Calculated properties

formula, symmetry, functional, isotropic aggregate VS [km/s], ΘD (elastic) [K]
Al3GaInN5, "R3m, No. 160", PBEsol, 4.415, 646.8